Computed values

LDA predicts that ordered Ba0.5Sr1.5MgP2 in #8 (remark: doubtful: it includes the strain energy of another functional's geometry) has an energy of mixing from Ba2MgP2 and Sr2MgP2 in the Cmc21 structure of 15.86 meV/atom.